PBEsol run on uranium tetraaluminide (space group No. 74) (remark: not the ground state) finished: atomic volume = 18 Å3/atom
LDA run on VRuCoGa (space group No. 216), (110) face, 4.1 Å thick film finished: D(E) averaged from about 0.2 eV below to about 0.2 eV above EF = 0.792 states/eV per atom, highest spin moment of any atom = 0.000 μB